Calculated properties

HSE06 gives monoclinic Tl2TaCl6 [#12] a sizes of the largest moments within atomic spheres (Ta) of 0.54 μB.